First-principles data

| crystal | system | theory | remark | initial-state O 1s binding energy relative to the average for oxygen in the defect-free film [eV] | O 1s BE shift (initial state only, same atom, defective minus pristine) [eV] |
|---|---|---|---|---|---|
| melt-quenched amorphous InGaZnO4 (quench rate 3 K/ps) | O atom (bonded to 1 In, 1 Ga and 1 Zn; 3.30 Å from the defect) at an O vacancy holding one H (charge -1; as H on metal; the missing O was bonded to 2 In, 1 Ga and 1 Zn; nearest metals In at 1.3 Å, In at 2.1 Å, Ga at 2.3 Å, Zn at 2.7 Å and Ga at 3.4 Å) | r2SCAN | not checked against measurements; a learned potential made the glass; metals trap two of the electrons, and in HSE06 such forms are almost never as stable as charge +1; without the cell's charged background, about 0.2 eV higher per unit of positive charge; with the core hole its sign may differ | -0.10 | -0.15 |